DFT results

r²SCAN+U+rVV10 gives Cu2AlBr6 (C2/m, monoclinic) a mean Bader charge on copper atoms of 0.66 e, a mean Bader charge on aluminum atoms of 2.35 e and a mean Bader charge on bromine atoms of -0.61 e.
r²SCAN+rVV10 gives RbTl2InBr4 (P2/m) a me* (DOS) of 0.66 mₑ, a conduction-band effective DOS at 300 K of 1.3e+19 cm^-3, an energy offset of the second conduction band from the first of 0.28 eV, a hole mass of 0.40 mₑ, a valence band DOS mass of 0.49 mₑ and a Nv at 300 K of 8.6e+18 cm^-3.
r²SCAN shifted to the HSE06 gap predicts that TlNpTaO6 (Imma, orthorhombic) has a photon energy hν at the 1 per micron onset of direct absorption of 3.98 eV, a computed absorption onset energy minus bandgap of 0.64 eV, a photon energy hν at the 10 per micron onset of direct absorption of 4.14 eV, a 589 nm absorption coefficient due to k-conserving transitions of 0.00 per μm and a η_max of an ideal 0.5 μm thick solar cell (direct transitions only) of 0.1 %.
r²SCAN+rVV10 predicts that SbSe (Imm2, orthorhombic) has a wavelength of the reflectance dip of 660 nm and a dip reflectivity R_dip of 42 %.
r²SCAN gives Sc3Pd4Al (I4/mmm, tetragonal) a mean Bader atomic volume of scandium of 10.5 Å^3, a mean Bader atomic volume of palladium of 23.4 Å^3 and a mean Bader atomic volume of aluminum of 10.6 Å^3.
r²SCAN+rVV10 predicts that FeAlH3 (Cmcm, orthorhombic) has a mh* along c of 0.16 mₑ, an a-axis hole effective mass of 0.95 mₑ and a mh* (∥ b) of 15 mₑ.
r²SCAN predicts that CoPdAl2 (P4/mmm, tetragonal) has a plasma energy ħω_p of 6.45 eV, an rms Fermi velocity ⟨v_F²⟩^(1/2) of 8.82 ×10⁵ m/s, a ρλ of 10.8 ×10⁻¹⁶ Ω m², a smallest principal plasma frequency of 5.56 eV, a largest intraband plasma frequency of 6.85 eV and a ρλ product along the best axis of 9.54 ×10⁻¹⁶ Ω m².
r²SCAN gives MoSi2-type Zr2Pd (I4/mmm) an optical reflectivity R at 450 nm of 60 %, an optical reflectivity R at 550 nm of 61 %, an optical reflectivity R at 633 nm of 63 % and an optical reflectivity R at 650 nm of 64 %.
r²SCAN predicts that CuSnSb (F-43m) has a shear modulus G of 14.5 GPa, an elastic modulus (E) of 40.7 GPa, a Poisson's ratio (μ) of 0.40, a crystal density of 7.30 g/cc, a bulk modulus B of 70.4 GPa and a Ranganathan–Ostoja-Starzewski anisotropy index of 4.3.
r²SCAN+rVV10 predicts that Rb2YPuSe4 (P2/m, monoclinic) has a Se 4p PDOS per atom integrated over occupied states of 4.8 and a Se 4p-band center vs. VBM (occupied states) of -2.53 eV.
r²SCAN gives BaCrSeO6 (C2) a maximum local spin magnetic moment μ_spin within a sphere of 1.60 Bohr magnetons.
r²SCAN predicts that La2Pd3Zn2 (C2/m) has a Zn 3d PDOS per atom integrated over occupied states of 9.9 and an EF-referenced center of mass of the occupied Zn 3d partial DOS of -7.38 eV.
r²SCAN+rVV10 predicts that Ca5Ag2Bi5 (C2/m, monoclinic) has a Fermi-level DOS including spin-orbit effects of 0.26 per eV per atom.
r²SCAN gives Sc2Co5InSi2 (P4/mbm, tetragonal) a mean Bader charge on scandium atoms of 1.60 e, a mean Bader charge on cobalt atoms of -0.70 e, a mean Bader charge on indium atoms of 0.15 e and a mean Bader charge on silicon atoms of 0.07 e.
r²SCAN predicts that PbHgF6 (R-3, rhombohedral) has a F 2p PDOS per atom integrated over occupied states of 5.6 and a F 2p-band center vs. VBM (occupied states) of -2.06 eV.
r²SCAN predicts that HfTiFe (Imma, orthorhombic) has a Hf magnetic moment of -0.36 Bohr magnetons, a Ti magnetic moment of -0.65 Bohr magnetons and a Fe magnetic moment of 2.01 Bohr magnetons.
r²SCAN predicts that Sc2NiAs2 (P63mc, hexagonal) (remark: metallic, and in good metals electrons carry most of the heat) has a Pugh ratio (K/G) of 1.73, a longitudinal elastic wave velocity (vl) of 5.90 km/s, a S-wave velocity VS of 3.37 km/s, a Debye-averaged speed of sound of 3.74 km/s, a Debye temperature θD of 429 K and a minimal lattice thermal conductivity (k_min) of 1.0 W m-1 K-1.
r²SCAN+rVV10 gives InPaSe3 (Cmcm) a computed SOC-corrected minimum direct gap of 0.83 eV.
r²SCAN predicts that IrAuSn4 (P4/mmm, tetragonal) has a bulk modulus B0 of 96 GPa.
r²SCAN+rVV10 predicts that Pb3O2(SO4) (P21/m) has a splitting of the top two valence bands of 0.08 eV.
r²SCAN predicts that FePt3Zn (C2/c, monoclinic) has a NN Fe–Pt separation of 2.59 Å and a NN Pt–Zn separation of 2.62 Å.
r²SCAN predicts that CaAu2Zn9 (I41/amd, tetragonal) has a Zn–Zn nearest-neighbor distance of 2.56 Å, a NN Au–Zn separation of 2.63 Å and a NN Ca–Zn separation of 3.31 Å.
r²SCAN+rVV10 gives Cs2GeSe2S (C2/m, monoclinic) a Vzz(Ge) of -7.93 ×10²¹ V/m², a (Vxx − Vyy)/Vzz at the Ge site of 0.85, an unsigned quadrupole coupling constant (QCC) of Ge of 37.6 MHz, a Ge NQR frequency ν_NQR (highest line) of 5.88 MHz, a Vzz(S) of -14.7 ×10²¹ V/m² and a (Vxx − Vyy)/Vzz at the S site of 0.53.
r²SCAN+rVV10 predicts that ordered Cs2Ge0.5Si0.5S3 (Cm, monoclinic) has a formation energy per atom of -1.26 eV per atom.